Simulation summary

According to LDA, Pt3Si7 (Im-3m) has a ΔHf of -0.26 eV per atom.

According to r2SCAN+rVV10, Mo3SnTe8 (P-6m2) has a density of states within about 0.4 eV of the Fermi energy of 0.209 states/eV per atom.